Calculated properties

According to GGA-PBEsol, the Sb_Se defect (next to 1 As and 1 Se) in arsenic pentaselenide [Fdd2] (1 in 20) has a substitution energy E_sub of 0.93 eV.
At the r²SCAN level, Cd4HgSSe4 [Imm2] shows an average electron effective mass of 0.08 m_e.